Computed values

compound	symmetry	method	result
Nb2WO8	Pmn2_1	DFT (r2SCAN)	bulk modulus 158 GPa
Ni4CuGa3	Im-3m	DFT (r2SCAN)	density 9.06 g/cm³; energy above competing phases 35 meV/atom; cohesive energy 4.18 eV/atom; states at Fermi level 0.52 per eV per atom